Computed values

With DFT-HSE06, we obtain for the Na interstitial complexed with Pt at a substitutional site in silicon (Si) (net spin 0 μB at charge +1 and 1 μB at charge 0) (remark: the spin is unsure) a mass-weighted displacement ΔQ between charge states +1 and 0 of 2.28 amu^½ Å and a maximum ionic displacement between the +1 and 0 charge states of 0.15 angstrom. With DFT (LDA), we obtain for wurtzite GaN with Be on 16.7% of the cation sites and Sn on 16.7% of the cation sites (stress-free, one quasi-random Ga32Be8Sn8N48 cell, uniform polarization reversal through the layered hexagonal structure) (remark: the same calculation in r2SCAN+rVV10 missed its lab check; real films switch at far lower fields) an intrinsic E_c from the steepest slope of the path (forward) of 33.3 MV/cm and an intrinsic coercive field for backward switching, from the steepest slope of the energy path of 32.7 MV/cm.